Calculated properties

Formula, Symmetry, System, Theory, Remark, Result
wurtzite AlN, P63mc, "Ru on Al's site, charge 0, spin 1/2, about C1 symmetry, nucleus: N with 3 Al at 1.84 to 1.88 Å and 1 Ru at 2.02 Å, 2.02 Å from the atom with the most spin, the lower in isotropic coupling's size of 2 such", DFT-HSE06, -, a_iso(¹⁴N) 6.00 MHz; ¹⁴N dipolar HFCC A_dip (A∥ = A_iso + 2A_dip) 4.20 MHz; ¹⁴N nuclear quadrupole coupling constant 1.66 MHz; asymmetry parameter η 0.26; site spin magnetisation (Voronoi-cell integration) 0.065 electrons; s-orbital spin population in the atom's PAW sphere 0.002 electrons
wurtzite GaN, -, "substitutional iron on the gallium site paired with substitutional magnesium on the gallium site, charge -1, spin 5/2, about Cs symmetry, nucleus: N with 3 Ga at 1.94 Å and 1 Fe at 1.98 Å, 1.98 Å from the atom with the most spin, mean of 2 alike", r²SCAN on HSE06 geometries, in a test radical the isotropic part was over 25% off the all-electron value, a_iso(¹⁴N) 6.13 MHz; ¹⁴N dipolar HFCC A_dip (A∥ = A_iso + 2A_dip) 1.06 MHz